We ran DFT-r2SCAN on In₄B₄P₂SbAs₅ in I-42m, No. 121 and found that its mass density is 5.397 g cm⁻³, its mean NN distance is 2.304 Å, its a is 5.357 Å, its lattice constant c is 22.75 Å, its average distance from Sb to its 2 nearest neighbors is 2.329 Å and its average distance from As to its 2 nearest neighbors is 2.193 Å.

We ran DFT-r2SCAN on a (110) slab of MoP in I4₁md, No. 109 (4.5 Å thick layer) and found that its WF is 4.96 eV.

We ran DFT-PBEsol on a vanadium-for-Zr substitution (4-fold site) in Zr₅Ni₄Al in P4/m, No. 83 (1 out of 15) and found that its ΔE_sub is 1.14 eV.

When a (11-20) slab of ScInAl₂N₄ in P3m1, No. 156 (6.6 Å thick layer) is calculated with DFT-PBEsol, the E_vac − E_VBM is 4.95 eV.